Simulation summary

- a-C:H with a hydrogen content of 36 at.% (simulation cell C<sub>96</sub>H<sub>54</sub>), reaction C=C + HBr → C(Br)-CH of one molecule with one C=C bond, at one 1.37 Å bond picked for a low product, with the attacked C bonded to 1 H and 2 C, and the double bond's other C to 3 C at angles of 108° and 127° to the bond, with the molecule beside it, before it reacts: r²SCAN+rVV10 (remark: the glass is a bond-switching model; other bonds change too; the molecule is no longer intact at the start) distance from the attacked C to the double bond's other C 1.55 Å, C–Br distance (attacked atom to the molecule's Br) 3.54 Å, internuclear distance r from the transferred H to the Br of the attacking molecule 2.49 Å, distance from the double bond's other C to the transferred H 2.19 Å